Within HSE06, PdHf3O (Cmcm) is found to have a calculated E_gap of 0.00 eV. SrLiAs (P63/mmc) was studied in LDA, where its c33 equals 69.06 GPa, its c44 equals 40.20 GPa, its polycrystalline Poisson's ratio ν (Hill average) equals 0.181, its longitudinal sound speed in the polycrystalline material equals 4.831 km/s, its transverse sound velocity vt of the polycrystalline aggregate equals 3.016 km/s and its Debye temperature from elastic constants equals 351.4 K. V5Se2 (I4/mmm) was studied in HSE06+D3(BJ), where its density of states within about 0.2 eV of the Fermi energy equals 0.630 states/eV per atom. Within HSE06+D3, phosphorus (R-3m) (+2.4% axial strain in the [0001] direction) is found to have a calculated E_gap of 3.78 eV. When unstrained P (bulk phosphorene (black phosphorus)) is measured, the band gap is 0.3 eV (298 K, bulk). Na2Nb2Se3Te (P3m1) was studied in MACE-MPA-0 (machine-learned potential), where its formation energy per atom equals -0.90 eV per atom. IrRb4S4 (C2/m) was studied in PBEsol+SOC (remark: not the ground state), where its density of states within about 0.2 eV of the Fermi energy equals 0.549 states/eV per atom, its maximum local spin moment equals 1.204 Bohr magnetons and its max. abs. orbital moment on a single atom equals 0.311 Bohr magnetons. Within PBEsol, CdRb2GeO4 (I-4) is found to have a modulus of rigidity (Hill average) of 17.23 GPa, a VRH Young's modulus of 46.50 GPa, a c11 of 110.4 GPa, a c12 of 33.46 GPa and a c13 of 45.05 GPa. Within r2SCAN, InWO4 (Cmmm) (-1% axial strain in the [010] direction) (remark: doubtful: the average over energy may be far from the value at the Fermi level itself, and can even change the other way) is found to have a density of states within about 0.2 eV of the Fermi energy of 0.192 states/eV per atom. Within HSE06, SnCuPd2 (Pmmm) (at 4 gigapascals) is found to have a calculated E_gap of 0.00 eV. Within HSE06, Pd2Ni2Ba2Sb3 (I-4m2) is found to have a formation energy per atom of -0.68 eV per atom. H8TiN2F6 (P-3m1) (at 2 gigapascals) was studied in r2SCAN+D3(BJ), where its absorption edge at α = 10 μm⁻¹ equals 5.605 eV, its reflectivity R(λ = 589 nm) equals 5.609 %, its refractive index at 589 nm equals 1.621, its 589 nm extinction coefficient equals 0.000, its refractive index at 193 nm equals 1.525 and its 193 nm extinction coefficient equals 1.147. Sn2FeTe2F2 (P-4m2) was studied in HSE06 (remark: doubtful: the cell isn't fully relaxed), where its cell volume per atom equals 23.3 Å³/atom.